Calculated properties

Task: estimate the TASK on r2SCAN geometries result for AlAs (F-43m) with Mg on 3.12% of the Al sites (6.8×10²⁰ cm⁻³) (periodic array of neutral dopants, at the undoped r2SCAN lattice, no spin-orbit coupling) (remark: not checked against measurements).
Answer: Fermi-surface band velocity as a fraction of the undoped band's, corrected for folding by the dopant superlattice 0.94, spectral weight of the unfolded band at the Fermi surface 84 %, Mg character of the band at the Fermi surface 1.0 % and site-projected band weight at the Fermi surface (replaced atom, before doping) 0.5 %

Q: What does hybrid DFT (HSE06) give for Ge on La's site next to interstitial H in hexagonal La2O3 [P-3m1] (charge +1, spin 1/2, about Cs symmetry, nucleus: Ge with 4 O at 1.86 to 1.93 Å, part of the defect and with the most spin) (remark: this charge is never the stable one)?
A: The C<sub>Q</sub>(⁷³Ge) is 28.1 MHz, the EFG asymmetry parameter η is 0.53, the integrated spin magnetization in the atom's Voronoi volume is 0.344 electrons, the site-projected net spin of s character (PAW sphere) is 0.161 electrons, the site-projected net spin of p character (PAW sphere) is 0.081 electrons and the integrated d spin density inside the atomic PAW sphere is 0.011 electrons.

Task: estimate the DFT (r2SCAN) result for O interstitial near the amorphous Al<sub>2</sub>O<sub>3</sub>/amorphous In<sub>3</sub>GaZn<sub>2</sub>O<sub>8</sub> interface (6.2 Å into the amorphous In3GaZn2O8 from interface 2, bonded to 1 In + 2 O at charge +2, bonded to 2 In + 1 Zn at charge -2, Fermi level at the VBM of amorphous In3GaZn2O8, against O2 molecules) (remark: one site in one model; not checked against measurements).
Answer: defect formation energy in charge state +1 0.16 eV and defect formation energy in charge state 0 0.45 eV

Task: estimate the DFT (PBEsol) result for Nb_3/ZrN(100) (clean surface) (lowest-lying isomer found, unreacted with the support) (remark: the same calculation in r2SCAN+rVV10 missed its lab check).
Answer: −E<sub>form</sub> per atom of the adsorbed cluster, relative to isolated adatoms (positive = stable) 1.24 eV, dissociation energy for loss of one atom as an isolated adatom 1.41 eV and E<sub>form</sub> per atom (vs. bulk metal) 1.91 eV

Task: estimate the RPBE//r2SCAN+rVV10 result for the reaction TiCl4 → TiCl3* + Cl* (dissociative adsorption) on bare monoclinic ZrO<sub>2</sub>(-111) (slab area 1.33 nm² per cell) (remark: not checked against measurements).
Answer: energy change on reactant adsorption (adsorbed minus separated) -0.94 eV, ΔE<sub>rxn</sub> (separated reactants → product) -0.67 eV and reaction energy from separated reactants to product at the most stable site found -0.86 eV

Q: What does r2SCAN ΔSCF give for a Zn atom (neighbours O at 1.96, 2.01 and 2.05 Å; H at 1.70 Å; nearest metal Zn at 2.90 Å; 1.7 Å from the defect) at an O vacancy holding two H (charge 0; as two H on metals; the missing O was bonded to 4 Zn; nearest metals Zn at 1.6 Å, Zn at 1.8 Å, Zn at 2.3 Å, Zn at 2.6 Å and Zn at 3.4 Å) in amorphous gallium zinc oxide with an atomic Ga:Zn ratio of 1:2 (remark: not checked against measurements; a learned potential made the glass)?
A: The Zn 2p XPS binding energy shift vs. the mean over Zn atoms in the defect-free film is 0.38 eV.

Task: estimate the DFT (LDA) result for Pca2₁ HfO<sub>2</sub> with Si on 6.25% and Sn on 6.25% of the cation sites (mechanically free, single SQS configuration Hf<sub>28</sub>Si<sub>2</sub>Sn<sub>2</sub>O<sub>64</sub>, uniform polarization flip, spacer layers turn polar and polar layers turn into spacers) (remark: the same calculation in r2SCAN+rVV10 missed its lab check; the polar phase is strongly distorted; real films switch at far lower fields).
Answer: intrinsic coercive field for forward switching, from the steepest slope of the energy path 11.2 MV/cm and intrinsic switching field from the maximum slope of the energy path, backward 11.0 MV/cm

Task: estimate the DFT (PBEsol) result for interstitial O at the Σ5 (310)[001] symmetric tilt grain boundary in rock-salt TiN (one impurity atom per 0.57 nm²) (remark: not checked against measurements).
Answer: solute-induced change in the work of separation per solute atom in the Rice-Wang model, lowest-energy site on either fracture surface (negative = embrittling) -1.64 eV

Q: What does RPBE on r2SCAN geometries give for interstitial Ti (Ti<sub>i</sub>) diffusion in V<sub>2</sub>N [No. 162] (remark: not checked against measurements)?
A: The energy of the true interstitial relative to the lowest-energy configuration, in which it occupies a host site is 0.88 eV.

Q: What does ωB97M-V//ωB97X-D3(BJ) give for the bimolecular gas-phase exchange NbI<sub>5</sub> + BCl<sub>3</sub> → NbClI<sub>4</sub> + BCl<sub>2</sub>I?
A: The Eckart tunneling correction factor for the highest transition state at 100 °C is 1, the Eckart tunneling correction factor for the highest transition state at 200 °C is 1, the Eckart tunneling correction factor for the highest transition state at 300 °C is 1 and the Eckart tunneling correction factor for the highest transition state at 400 °C is 1.

Q: What does DFT (r2SCAN) give for a Zn atom (bonded to 3 O and 1 H; to 4 O without the defect; 1.73 Å from the defect) at an O vacancy holding one H (charge -1; as H on metal; the missing O was bonded to 1 In and 2 Zn; nearest metals Zn at 1.7 Å, Zn at 1.9 Å, In at 2.3 Å, Ga at 3.3 Å and Ga at 3.7 Å) in amorphous mixed oxide of indium, gallium and zinc in the atomic proportions 1:2:1 (remark: such values missed their lab check; a learned potential made the glass; metals trap two of the electrons, and in HSE06 such forms are almost never as stable as charge +1)?
A: The ⁶⁷Zn C_Q is 17.6 MHz and the EFG asymmetry parameter η is 0.56.

Task: estimate the LAK on r2SCAN geometries result for an O atom (neighbours Zn at 1.94 Å (which has 4 O), Zn at 2.05 Å (4 O), In at 2.07 Å (5 O), Zn at 2.13 Å (4 O); 1.94 Å from the defect) at an O vacancy (charge +2; the missing O was bonded to 1 In, 1 Ga and 1 Zn; nearest metals Zn at 1.9 Å, In at 2.2 Å, Zn at 2.5 Å, Ga at 3.1 Å and Zn at 3.4 Å) in a-InGaZnO<sub>4</sub> (cooling rate 270 K/ps) (remark: such values missed their lab check; a learned potential made the glass; includes a lasting rearrangement of the glass; the sign means little, as η is near 1).
Answer: C_Q (e²qQ/h) of ¹⁷O 2.88 MHz and EFG asymmetry parameter η 0.97

Q: What does r2SCAN+rVV10 give for a Ti atom (in Cl3Ti; bonded to 3 Cl, and to 3 O of the surface) of the adsorbed product of the step O-H* + TiCl4 → O-TiCl3* + HCl on hydroxylated β-Ga2O3(010), with 5.8 terminal OH and 5.8 bridging OH per nm² (coverage 0.73 per nm²) (remark: the product may have lower forms)?
A: The shortest Ti–Cl bond length is 2.27 Å, the longest Ti–Cl bond length is 2.34 Å, the shortest Ti–O bond length to the surface is 1.88 Å, the maximum Ti–O bond distance to the substrate is 2.11 Å and the z coordinate relative to the highest non-hydrogen atom of the slab without adsorbate is 0.1 Å.

Q: What does r2SCAN+rVV10 give for the etch step (*Ge)(*GeH)2Ge• + CHF3(g) → (*Ge)(*GeH)2GeF + CHF2(g) (the dangling bond taking F from CHF3) on Ge(110), with one H on each top Ge atom (1.36 nm² cell) (remark: its k-points omit Γ, so the gap may be too wide)?
A: The E<sub>HOMO</sub> (slab, before reaction, vs. vacuum) is -4.88 eV, the slab LUMO energy vs. vacuum before the reaction step is -4.07 eV and the E<sub>HOMO</sub> of the reacted slab (E<sub>vac</sub> = 0, any gas product removed) is -5.18 eV.

Q: What does DD-PBE0 on r2SCAN+rVV10 geometries give for perovskite BaTiO3 with 4 K for Ba and 4 Nb for Ti in 8 formula units (one quasi-random cell, stress-free, space group Cc) (remark: not checked against measurements)?
A: The computed energy gap is 3.16 eV.

Task: estimate the PBEsol on r2SCAN geometries result for substitutional beryllium on an tantalum site in a-Cu<sub>50</sub>Ta<sub>50</sub> (sample mean, one value per site) (remark: not checked against measurements; a learned potential made the glass; only 2 sites gave a value; sites were chosen for an easy hop of the host's atom).
Answer: E<sub>bind</sub> to an adjacent Ta vacancy (> 0 for attraction) -0.39 eV and vacancy exchange barrier with a neighboring Ta vacancy 0.27 eV

Q: What does r2SCAN+rVV10 give for one He atom in amorphous Si<sub>52</sub>N<sub>56</sub>H<sub>16</sub> (a model of Si-rich SiN:H at 13 at.% H concentration) (at one cell's bottleneck, in a ring of 9 Si and 5 N atoms, centred 1.33 Å from the nearest atom of the undisturbed glass, closest contact He to H 1.87 Å, at the transition state) (remark: the glass is a bond-switching model)?
A: The highest harmonic frequency of the guest (host atoms fixed) is 660 cm⁻¹ and the ω<sub>harm</sub> of the guest (2nd highest mode, fixed host) is 350 cm⁻¹.

Q: What does transition-state theory with Eckart tunneling on r2SCAN-D4//ωB97X-D3(BJ) give for the bimolecular gas-phase exchange Ga(C<sub>2</sub>H<sub>5</sub>)<sub>3</sub> + SiCl(CH<sub>3</sub>)<sub>3</sub> → Ga(C<sub>2</sub>H<sub>5</sub>)<sub>2</sub>Cl + Si(CH<sub>2</sub>CH<sub>3</sub>)(CH<sub>3</sub>)<sub>3</sub> (remark: not checked against measurements)?
A: The base-10 logarithm of the limiting high-pressure rate constant k<sub>∞</sub> in cm³ molecule⁻¹ s⁻¹ at 100 °C is -31.5, the base-10 logarithm of the limiting high-pressure rate constant k<sub>∞</sub> in cm³ molecule⁻¹ s⁻¹ at 200 °C is -28.3, the base-10 logarithm of the limiting high-pressure rate constant k<sub>∞</sub> in cm³ molecule⁻¹ s⁻¹ at 300 °C is -26.2 and the base-10 logarithm of the limiting high-pressure rate constant k<sub>∞</sub> in cm³ molecule⁻¹ s⁻¹ at 400 °C is -24.6.

Task: estimate the hybrid DFT (HSE06) result for interstitial O near the interface of SiO2 on Si(110) (0.5 Å into the Si from interface 2, bonded to 2 Si at charge 0) (remark: one site in one model).
Answer: total spin magnetization in charge state 0 0.00 μ_B, shortest interatomic distance from the O atom to a bonded neighbour, Si, charge state 0 1.606 Å and Q(O) from IAO analysis, charge state 0 -0.91 e

Task: estimate the r2SCAN molecular dynamics result for the recoil ejection of CuCl from the surface of clean Cu(110) surface after addition of 8.4 Cl/nm² (CuCl incl. shared ligands, outward surface-normal recoil of 5.587 eV (one trajectory), 7 Cu-Cu, 1 Cu-Cl, 2 Cl-Cu surface bonds, Cu 1.82 Å below the top atom, 0.72 nm² cell, 0 K).
Answer: CuCl displacement along the outward normal at t = 16.34 fs 0.53 Å, CuCl displacement along the outward normal at t = 33.98 fs 1.04 Å, CuCl displacement along the outward normal at t = 51.83 fs 1.52 Å, CuCl displacement along the outward normal at t = 71.16 fs 2.01 Å, CuCl displacement along the outward normal at t = 91.88 fs 2.51 Å and CuCl displacement along the outward normal at t = 114.77 fs 3.01 Å

Q: What does DD-PBE0 give for interstitial H in amorphous In2O3 (in cells of 150 atoms) (realization no. 4 of the 150-atom cell, electron chemical potential at the CBM, atomic reference ½H<sub>2</sub>) (remark: a learned potential made the glass; the activation energy is too high, to judge by measurements on In-Ga-Zn oxides)?
A: The combined formation (lowest) and long-range migration energy, E<sub>f</sub> + E<sub>b</sub>, in the +1 charge state is -0.14 eV.

Task: estimate the HSE06 on r2SCAN geometries result for an O atom (bonded to 3 In and 1 Ga; 2.61 Å from the defect) at interstitial H (charge -1; as a hydroxyl; nearest metals Zn at 2.3 Å, In at 2.4 Å, In at 2.5 Å, In at 3.0 Å and In at 3.2 Å) in amorphous mixed oxide of indium, gallium and zinc in the atomic proportions 3:1:1 (remark: such values missed their lab check; a learned potential made the glass; it may ionize in a larger cell; metals trap two of the electrons, and in HSE06 such forms are almost never as stable as charge +1).
Answer: C_Q (e²qQ/h) of ¹⁷O 3.64 MHz

Task: estimate the DFT (r2SCAN) result for an ordered alloy with Sn on 1 of 16 Ru sites in Ru [P63/mmc] (neutral Ru15Sn cell of symmetry P-6m2, in tension along [0001], other stresses relaxed) (remark: run without spin, though a magnetic state lies lower at the highest stress).
Answer: true tensile stress at 11.2% strain 31.4 GPa, true tensile stress at 12.5% strain 31.1 GPa, true tensile stress at 15% strain 30.6 GPa and true tensile stress at 17.5% strain 29.1 GPa

Q: What does r2SCAN+rVV10 give for an uncharged 180° domain wall in an SnS-type monolayer of GeSe (at -2% strain along the armchair axis with the other axis held, started on a row with an upper metal, two walls per 6 cells) (remark: not checked against measurements; the wall may be at a saddle, and functionals differ widely)?
A: The domain wall energy (negative if stripe domains are favored) is 163.91 meV/Å and the maximum polar displacement within a domain as a fraction of the single-domain value is 1.03.

Task: estimate the r2SCAN on r2SCAN+rVV10 geometries result for a surface Al atom (bonded to 7 Al, and to Cl of the adsorbate; 0.3 Å above the adsorbate-free surface's top heavy atom) beside intact adsorbed WCl5 on bare Al(111) (coverage 0.91 per nm²) (remark: may be in another magnetic state).
Answer: Bader charge on Al in the ground state 0.49 e and final-state Bader charge of Al, including the core-hole charge -0.73 e

Task: estimate the HSE06 ΔSCF on r2SCAN+rVV10 geometries result for a surface N atom (bonded to 2 Si, and to C of the adsorbate; 0.2 Å below the adsorbate-free surface's top heavy atom) beside reacted octafluorocyclobutane (split into C4F5 (on N and Si) and 3 × F (on Si)) on pristine β-Si<sub>3</sub>N<sub>4</sub>(0001) (surface coverage 0.67 nm⁻²) (remark: its lab check passed, but had no case like this; the surface is metastable, as it has a lower form; other products may be lower).
Answer: N 1s BE (vs. E<sub>vac</sub> of the adsorbate-free surface, one-point calibration to experiment) 404.22 eV and binding energy offset of the nitrogen 1s photoemission peak from the substrate's own peak 1.56 eV

Task: estimate the RPBE on r2SCAN geometries result for In at the B position in ZrB<sub>2</sub> [No. 191] (rich limits from the elemental reference phases or the onset of spontaneous vacancy formation, neglecting secondary compound phases) (remark: not checked against measurements; may not be converged with the cell's size).
Answer: dissolution energy of In from bulk In (Zr-rich) 5.29 eV and dissolution energy of In from bulk In (B-rich) 6.78 eV

Q: What does rev-vdW-DF2 give for the reaction Ni(acac)2* + H* → Ni(acac)* + Hacac* on Al-terminated NiAl(100) (Hacac: acetylacetone (enol), acac: acetylacetonate) (remark: this method puts whole depositions too far uphill)?
A: The reaction energy E<sub>rxn</sub>, non-interacting separate adsorbates is 0.01 eV.

Task: estimate the optB88-vdW//rev-vdW-DF2 result for the reaction CCHCC* → CHC* + C2* on Ir(100) (remark: not checked against measurements).
Answer: reaction energy E<sub>rxn</sub>, non-interacting separate adsorbates 0.12 eV

Q: What does RPBE give for Pd at the coincidence interface of Cu(111) with Ti(0001) (one solute atom per 0.66 nm², matched at 4:3 surface cells, rotated by 30°, Ti strained by -0.6% and -0.6%) (remark: not checked against measurements; an idealized interface, with no sites tried inside the Ti)?
A: The lowest segregation energy, referenced to a substitutional site in bulk Cu (negative values favour segregation) is -0.35 eV.

Task: estimate the harmonic transition-state theory on RPBE//rev-vdW-DF2 result for the reaction Si2Cl6* → SiCl2SiCl3* + Cl* on Si-terminated PtSi(011) (axes b < a < c) precovered with 3.8 PF3 per nm² (cell cross-section 1.58 nm^2) (remark: the layer has a lower arrangement that the search missed; the surface itself rearranges; DFT didn't follow the whole path; may be too fast, as any rise to the separated fragments isn't counted; the reactant is unbound in this method, so this means little).
Answer: log10 of the forward rate coefficient in s⁻¹ at 200 °C -18.0, log10 of the forward rate coefficient in s⁻¹ at 300 °C -12.9 and log10 of the forward rate coefficient in s⁻¹ at 400 °C -9.3

Q: What does RPBE//rev-vdW-DF2 give for atomic H adsorbed on Co/Si-terminated CoSi(100) precovered with 3.2 Me-amd per nm² (1.56 nm² cell, Me-amd: N,N'-dimethylacetamidinate) (remark: the same calculation in rev-vdW-DF2 missed its lab check on clean surfaces; the layer rearranges into a lower form than its reference; the clean surface's cell may differ in width)?
A: The ΔΔE_ads vs. clean surface (positive = weaker binding) is -0.06 eV.